Computed values

Crystal  Case  Method  Remark  Result
reaction Ru(CH2CHCHCH2)(PhEt)* → Ru(CH2CHCHCH)(PhEt)* + H* on Ru(0001) precovered with 7.5 CO per nm²  1.59 nm² cell, PhEt: ethylbenzene  harmonic transition-state theory on RPBE//rev-vdW-DF2  may be too fast, as any rise to the separated fragments isn't counted  log10 γ (reaction probability per gas-phase collision with the surface, no blocking by the layer, 300 °C) -35.5
α-quartz SiO2  As_Si–Mg_Si, ground-state configuration in each charge state  HSE  not checked against measurements  minimum eigenvalue of the elastic dipole tensor P(q = -1), electron chemical potential at the VBM (positive for a defect that expands the host) -1.3 eV; elastic dipole tensor, middle principal component, q = -1, E_F at VBM, positive if the defect expands the lattice 1.4 eV; elastic dipole tensor, max. principal value (q = -1, E_F at VBM, > 0 for expansion) 7.4 eV